Calculated properties

[GGA-PBEsol] tetragonal Sr2GeTe2F2 [P-4m2]: CBM effective mass = 0.26 m_0
[r2SCAN-L] hexagonal Ni2Ge [P-62m] (remark: doubtful: it includes the strain energy of another functional's geometry): enthalpy of formation = -0.24 eV per atom [experiment: Ni2Ge (Pnma): formation enthalpy -111 kJ/mol, or -0.383 eV/atom]
[PET-OMAD-S (machine-learned potential)] tetragonal AuPt2Mg3 [P4/mmm], -1.5% (110) biaxial strain: E_strained − E_unstrained = 4.180 meV/atom, mean in-plane normal stress in the tension-positive convention = -2.889 GPa
[optB86b-vdW] hexagonal ZnCu3 [P-6m2]: calculated bandgap = 0.00 eV